intermetallic Eu2Zn7Al (P-4m2), +2% [110] uniaxial strain, lateral dimensions fixed | r²SCAN | spin polarisation near the Fermi level 47.05 % | largest spin moment on one atom 6.847 μB | energy relative to the unstrained cell 2.111 meV/atom | uniaxial stress, positive in tension 1.742 GPa
NiCN2 (P63/mmc), on the lattice of PbCN2 | GGA-PBEsol | spin polarisation near the Fermi level -29.11 % | largest spin moment on one atom 1.429 μB
intermetallic Mn7Pb (Fm-3m), cell parameters taken from Mn7Ge | r²SCAN | spin polarisation near the Fermi level -52.32 % | largest spin moment on one atom 3.778 μB
rubidium silver ruthenium fluoride Rb2AgRuF6 (Fm-3m), cell parameters taken from Rb2KRuF6 | GGA-PBEsol | spin polarisation near the Fermi level -99.98 % | largest spin moment on one atom 0.818 μB
PuAl2 (Fd-3m) | WC (remark: not the ground state) | spin polarisation near the Fermi level 77.05 % | largest spin moment on one atom 4.960 μB
intermetallic Fe6PtNi (P4/mmm), P4/mmm ordering, 33% unlike pairs | GGA-PBEsol | spin polarisation near the Fermi level -50.75 % | largest spin moment on one atom 2.727 μB
Fe3C (iron carbide) (R-3c), collinear up-up-down state | GGA-PBEsol | spin polarisation near the Fermi level 9.55 % | largest spin moment on one atom 1.672 μB
TiVMo2O6 (R3) | r²SCAN (remark: doubtful) | spin polarisation near the Fermi level -28.67 % | largest spin moment on one atom 1.643 μB
Cs2IrF6 (cesium hexafluoroiridate(IV)) (Fm-3m), under biaxial strain of +2% in the (111) plane | r²SCAN | spin polarisation near the Fermi level -100 % | largest spin moment on one atom 0.718 μB | mean in-plane stress, positive in tension 0.519 GPa
intermetallic HfFePd6 (P4/mmm) | HSE03 (remark: not the ground state) | spin polarisation near the Fermi level -11.86 % | largest spin moment on one atom 3.898 μB
Hf4Fe3Rh (P4/mmm) | GGA-PBEsol (remark: doubtful) | spin polarisation near the Fermi level 52.07 %
intermetallic Ni2Cu3 (Immm) | SCAN+rVV10 (remark: doubtful) | spin polarisation near the Fermi level -56.28 %
intermetallic CePtIn2 (Cmcm) | optPBE-vdW | spin polarisation near the Fermi level 71.00 % | largest spin moment on one atom 0.644 μB
La3VSb5 (P63/mcm) | EV93 | spin polarisation near the Fermi level 36.51 % | largest spin moment on one atom 1.660 μB
uranium osmium carbide U2OsC2 (I4/mmm), under biaxial strain of +3.6% in the (001) plane | GGA-PBEsol (remark: doubtful) | spin polarisation near the Fermi level 21.70 %
ordered NdIn0.5Ga0.5 (P4/mmm) | GGA-PBEsol | spin polarisation near the Fermi level 71.67 % | largest spin moment on one atom 3.389 μB
vanadium aluminum oxide V2AlO6 (C2/m), cell parameters taken from V2InO6 | r²SCAN | spin polarisation near the Fermi level 100 % | largest spin moment on one atom 0.552 μB
RuCo2GeSi2 (Amm2), +2% uniaxial strain along [001] | GGA-PBEsol | spin polarisation near the Fermi level -32.83 % | largest spin moment on one atom 0.665 μB | energy relative to the unstrained cell 2.221 meV/atom | uniaxial stress, positive in tension 3.236 GPa
CrP (chromium monophosphide) (I4_1md), cell parameters taken from VP | WC (remark: doubtful) | spin polarisation near the Fermi level 12.99 %
intermetallic Mn6NiBi2 (P-62m), under biaxial strain of -1% in the (10-10) plane | HSE03 (remark: doubtful) | spin polarisation near the Fermi level 18.99 %
Mn3Sn (Pm-3n), on the lattice of V3Sn | r²SCAN | spin polarisation near the Fermi level -36.64 % | shear modulus (Hill average) 71.11 GPa | Young's modulus (Hill average) 181.2 GPa | elastic constant C11 288.5 GPa | elastic constant C12 56.36 GPa | elastic constant C44 50.65 GPa
FeCl2F6 (R-3) | rev-vdW-DF2 | spin polarisation near the Fermi level 97.03 % | largest spin moment on one atom 2.243 μB
Mn5Fe2Co3 (P4/mmm), +2% biaxial strain in the (100) plane, other dimensions held | GGA-PBEsol | spin polarisation near the Fermi level 78.85 % | largest spin moment on one atom 2.720 μB | energy relative to the unstrained cell 13.18 meV/atom | mean in-plane stress, positive in tension 9.115 GPa
intermetallic ErZrBi (P4/nmm) | MS-B86bl | spin polarisation near the Fermi level -66.48 % | largest spin moment on one atom 2.493 μB